Simulation summary

1. Sr-terminated SrZrO3(101) (orthorhombic perovskite structure) covered by Os(0001): r2SCAN+rVV10 with HSE06 band edges φBn 2.15 eV
2. Ia-3 Y2O3(110) on F-43m BeSe(110): r2SCAN+rVV10 with HSE06 band edges valence band discontinuity ΔEv (positive if higher in Y2O3) -2.64 eV, conduction band discontinuity ΔEc (positive if higher in Y2O3) -0.30 eV
3. AlN(10-10)/Cu2HgSiS4(110): r2SCAN+rVV10 W_sep 0.90 J/m2, shortest nearest-neighbour distance across the interface 1.98 Å, interface dipole barrier -0.77 eV
4. TiB2–6H-SiC(0001) interface: r2SCAN with HSE06 band edges (remark: this method failed its lab check) φBn 0.76 eV, φBp 2.14 eV
5. interface of K0.5Na0.5TaO3 with AgTaO3, strained to GdScO3 (001): a dielectric-dependent hybrid + SOC (remark: this method failed a lab check: barrier for electrons) conduction band discontinuity ΔEc (positive if higher in AgTaO3) 0.058 eV
6. Cmcm NbB(010) on Ia-3 Mg3P2(110): r2SCAN+rVV10 shortest nearest-neighbour distance across the interface 2.23 Å, interface dipole barrier 0.08 eV
7. Mo2B(001)/WO3(001): r2SCAN+rVV10 (remark: this method failed a lab check: work of separation) W_sep 2.01 J/m2
8. SrZrN2(10-14)/SnSe(100) (Pnma) heterointerface: r2SCAN+rVV10 with HSE06 band edges valence band discontinuity ΔEv (positive if higher in SrZrN2) 0.17 eV, conduction band discontinuity ΔEc (positive if higher in SrZrN2) 0.34 eV